With r2SCAN on a learned potential's paths, we obtain for Ge migration by the interstitial mechanism in ScNiGe in Pnma (path: the easiest) a diffusion energy barrier of 1.22 eV.
With RPA+ on r2SCAN's orbitals, we obtain for N migration by the interstitial mechanism in ZnS (zinc-blende, charge +1, unpaired electrons: 2) (remark: If the spin changes on the way, to 0 unpaired electrons, the barrier in r2SCAN could be as low as 1.32 eV; If the spin changes on the way, to 0 unpaired electrons, the barrier in HSE06 could be as low as 1.35 eV; In r2SCAN, in the smaller cell, this record's own spin lies at only 1.59 eV at the highest saddle of the path with 0 unpaired electrons; this method missed its lab check) a migration energy for three-dimensional diffusion of 1.94 eV.
Calculations on Si vacancy hopping in C40 niobium disilicide (path: the easiest) with r2SCAN on a learned potential's paths yield a diffusion energy barrier of 0.46 eV.
Calculations on interstitial Si (Siᵢ) diffusion in zinc(II) selenide (ZnSe) (neutral) with RPA+ on HSE06's orbitals (remark: this method missed its lab check) yield a migration energy for three-dimensional diffusion of 0.66 eV.
Calculations on V_{O}-mediated S_{O} diffusion in rutile stannic oxide (+2 charge state) with hybrid DFT (HSE06) yield a barrier to migration in the [0 0 1] direction of 2.19 eV and an energy of the highest saddle point for an impurity jump of 2.11 eV.
Calculations on interstitial Na (Naᵢ) diffusion in gallium(III) nitride (GaN) (+1 charge state) with CCSD(T) embedded in RPA+ (remark: this method missed its lab check) yield a ΔE_m ([0 0 1] direction) of 2.58 eV.
With DFT (r2SCAN), we obtain for V_{Ti}-mediated In_{Ti} diffusion in titanium mononitride (TiN) a migration barrier in all three dimensions of 3.79 eV and an energy of the highest saddle point for an impurity jump of 1.90 eV.
Calculations on Li migration by the interstitial mechanism in TiO2 in I41/amd (anatase, charge +1) with hybrid DFT (HSE06) yield a migration barrier in all three dimensions of 0.58 eV.
Calculations on S migration by the vacancy mechanism in InP (zinc-blende, on P's site, paired with a vacancy of P, charge 0) with hybrid DFT (HSE06) (remark: this method missed its lab check) yield a migration energy for three-dimensional diffusion of 2.20 eV.
With hybrid DFT (HSE06), we obtain for interstitial vanadium diffusion in ordered zinc-blende SiGe (neutral, unpaired electrons: 1) (remark: If the spin changes on the way, to 5 unpaired electrons, the barrier in r2SCAN could be as low as 0.89 eV; If the spin changes on the way, to 5 unpaired electrons, the barrier in HSE06 could be as low as 0.68 eV; If the spin changes on the way, to 3 unpaired electrons, the barrier in r2SCAN could be as low as 1.07 eV; If the spin changes on the way, to 3 unpaired electrons, the barrier in HSE06 could be as low as 0.86 eV) a migration barrier in all three dimensions of 1.34 eV.
Calculations on Ba migration by the interstitial mechanism in BaY2O4 in Pnma (charge: 2, path: the easiest) with r2SCAN on a learned potential's paths yield a diffusion energy barrier of 1.11 eV.
Calculations on interstitial Mn (Mnᵢ) diffusion in corundum aluminum oxide (+1 charge state) with RPA+ on HSE06's orbitals (remark: At the highest saddle the closed shell isn't the lowest electronic state; If the spin changes on the way, to 4 unpaired electrons, the barrier in r2SCAN could be as low as 2.69 eV; If the spin changes on the way, to 4 unpaired electrons, the barrier in HSE06 could be as low as 2.47 eV; If the spin changes on the way, to 2 unpaired electrons, the barrier in r2SCAN in the smaller cell could be as low as 3.43 eV; this method missed its lab check) yield a hopping barrier within the (0 0 1) plane of 4.47 eV.